Simulation summary

r2SCAN+rVV10 predicts that Pb substituting for Sn in Sc5Ga2Sn [Fmmm] (1 in 4) has a density of states N(E) averaged over approximately EF ± 0.4 eV of 0.926 states/eV per atom.
r²SCAN gives neutral Nb on the Ga site (Nb_{Ga}) in BiCo2GaNb2 [I-42d] (supercell of 24 atoms) a net spin magnetization integrated over the cell of 2 Bohr magnetons and a maximum local spin moment of 0.495 Bohr magnetons.
r²SCAN gives the (001) surface of F4MgMn [C2/c] (7.3 Å thin film) a net magnetic moment μ of 0.83 Bohr magnetons per atom.
r²SCAN predicts that a Te-for-S substitution (Te_{S}) (next to 1 Cu and 3 Ti) in CrCu2S8Ti3 [R-3m] (sublattice concentration 1/16) (remark: not the ground state; doubtful: the cells may be in different spin or electronic states, so their differences needn't come from the stated change) has a spin polarization near EF of 9.99 % and a net spin magnetization integrated over the cell of 6.096 Bohr magnetons.
GGA-PBEsol gives a neutral S vacancy (V_{S}) (site 2 of 6) in Cd4HgMgS6 [Cm] (36-atom supercell, elemental reference states) a ΔEf of 2.90 eV.
optB86b-vdW gives the (010) surface of CdHgSe3Zn [Cm] (4.2 Å thin film) an E_vac − E_VBM of 5.72 eV.
r²SCAN predicts that a Cu-for-Co substitution (Cu_{Co}) in CoF6Hf [Fm-3m] (sublattice concentration 1/4) (remark: doubtful: the run may have ended in a false, metastable or unconverged electronic or spin state) has a ΔE_sub of 0.78 eV.
HSE gives Pb substituting for Tl in Tl3PO4 [P63] (5.56% Pb) a computed largest gap near EF of 3.429 eV and a computed occupied-unoccupied gap of 0.000 eV.
GGA-PBEsol gives CuPdSc2 [P4/mmm] a formation energy per atom of -0.59 eV atom⁻¹.
GGA-PBEsol predicts that NiO6PtSr2 [R-3] has a K0 of 166 GPa.
PET-OMat-S (machine-learned potential) gives the (001) surface of Ge3Si3Ta2Ti [C2] (20.0 Å thin film) a γ_surf of 1.74 J m⁻².
GGA-PBEsol gives neutral N on the C site (N_{C}) in CMoN2Nb2 [P3m1] (24-atom supercell, elemental reference states) a ΔEf of -1.25 eV.
r2SCAN+rVV10 gives a Mn-for-Ti substitution (Mn_{Ti}) (site 1 of 2) in N7NbTi4Zr2 [Immm] (12.5% Mn doping) a density of states N(E) averaged over approximately EF ± 0.4 eV of 0.368 states/eV per atom, a spin polarization near EF of -1.08 %, a net spin magnetization integrated over the cell of 4.5 Bohr magnetons and a maximum local spin moment of 4.018 Bohr magnetons.
GGA-PBEsol predicts that O5Ti2V [C2/c] (remark: doubtful: it relaxed to a cell whose proportions differ from the given one's by over 8%) has a maximum local spin moment of 1.595 Bohr magnetons.
rVV10 gives a neutral Pt vacancy (V_{Pt}) (site 2 of 2) in Pt3Se10Zr2 [P-3m1] (supercell of 45 atoms) a density of states N(E) averaged over approximately EF ± 0.4 eV of 0.278 states/eV per atom.
LDA predicts that a neutral Sn-on-Se antisite (next to 2 Ge and 1 Sn) in a sheet of Ge6SnSe8 (30-atom cell, from the pure elements) (remark: doubtful: it includes the strain energy of another functional's geometry) has a ΔEf of 1.44 eV.
GGA-PBEsol predicts that the (11-20) surface of K4HgP2 [R-3m] (5.6 Å film) has an E_vac − E_VBM of 2.14 eV.
AM05 predicts that the (001) surface of TlTaSe3 [Pnma] (14.7 Å film) has an electron affinity of 4.66 eV.
rVV10 predicts that NbS8Zr3 [R-3m] (remark: without LO-TO splitting) has a maximum zone-center phonon frequency (no LO-TO splitting) of 328 1/cm.
r2SCAN+rVV10 predicts that WMoTe4 [P-6m2] has an a-axis lattice constant of 3.546 Å and a lattice parameter c of 14.22 Å.
GGA-PBEsol predicts that Pt2Ag3 [R-3m] has a formation energy per atom of -0.04 eV atom⁻¹.
PET-MAD-S 1.6 (machine-learned potential) gives ClFr4I5K2 [P-3m1] a formation energy per atom of -1.85 eV atom⁻¹.
SevenNet-l3i5+D3(BJ) (machine-learned potential) predicts that LuO3Sc [P63/mmc] has a Voigt–Reuss–Hill shear modulus of 70.07 GPa, a Young's modulus (Voigt–Reuss–Hill average) of 184.0 GPa, a c11 of 267.3 GPa, a c12 of 141.3 GPa, a c13 of 112.4 GPa and a c33 of 221.8 GPa.
HSE predicts that a neutral Li vacancy (V_{Li}) (site 2 of 2) in AlGa2Li3O6 [C2/m] (36-atom supercell, elemental reference states) (remark: doubtful: it includes the strain energy of another functional's geometry) has a ΔEf of 5.83 eV.
GGA-PBEsol gives the (100) surface of melilite-type Ba2CuGe2O7 (8.5 Å thin film) a net magnetic moment μ of 0.08 Bohr magnetons per atom.
HSE gives the (100) surface of CaTiN2 [Pmmn] (7.2 Å film) a γ_surf of 1.26 J m⁻².
LDA gives a neutral Au vacancy (V_{Au}) in AuBrCa2O2 [R-3m] (24-atom supercell, elemental reference states) (remark: doubtful: it includes the strain energy of another functional's geometry) a ΔEf of 2.37 eV.
HSE gives the (100) surface of BaGa6Mg2 [Immm] (6.5 Å thin film) a density of states N(E) averaged over approximately EF ± 0.2 eV of 0.440 states/eV per atom.
GGA-PBEsol gives the (010) surface of Mg2SiO4 [Fddd] (4.7 Å film) an E_vac − E_VBM of 7.19 eV.
LDA gives the (010) surface of Na2HOBr [P21/m] (7.4 Å film) an electron affinity of 2.53 eV.
v2-sregTM predicts that the (101) surface of Bi4Ni [P4/nbm] (9.0 Å thin film) (remark: doubtful) has a density of states N(E) averaged over approximately EF ± 0.2 eV of 0.487 states/eV per atom.
r2SCAN+rVV10 gives the (100) surface of Nb6NiCu [I4/mmm] (6.9 Å film) a γ_surf of 2.52 J m⁻².